DFT results

When the reaction Mo(CH2CHCH2)Cp(CO)2* + H* → MoCp(CO)2* + CH3CHCH2* on Mo(110) is calculated with RPBE//rev-vdW-DF2 (remark: this method puts whole depositions too far uphill), the reaction energy at infinite separation of the adsorbed species is -1.01 eV.
When S-for-Pd substitution in suspended single-layer penta-PdS2 is calculated with rev-vdW-DF2 (remark: not checked against measurements), the formation energy when neutral (from α-S and fcc Pd) is 1.71 eV, the E^f(q = 0) at the S-rich limit is 1.13 eV and the E^f(q = 0) at the Pd-rich limit is 2.00 eV.